Calculated properties

amorphous In-Ga oxide (In:Ga = 3:1), In atom (bonded to 5 O at 2.07 to 2.26 Å) (the higher in coupling of 2 such), defect-free, quenched sample 8 | r2SCAN (remark: such values missed their lab check, which had only other elements; a learned potential made the glass) | C_Q(¹¹⁵In): 198 MHz | electric field gradient asymmetry parameter: 0.71